First-principles data

HfO2/SiO2/Si0.75Ge0.25(001) (channel strained to Si), Si atom (bonded to 1 H at 1.47 Å, 2 Si at 2.31 to 2.33 Å and 1 Ge at 2.39 Å; bonded to the added H; 1.5 Å into the Si0.75Ge0.25 from the Si0.75Ge0.25/SiO2 interface at the channel's upper face) at a Si vacancy with added 4 H (charge 0; 3.0 Å into the Si0.75Ge0.25 from the Si0.75Ge0.25/SiO2 interface at the channel's upper face) in a stack | hybrid DFT (HSE06) (remark: one small model of the interface; the alloy is an ordered stand-in) | IAO partial charge on Si in the ground state 0.05 e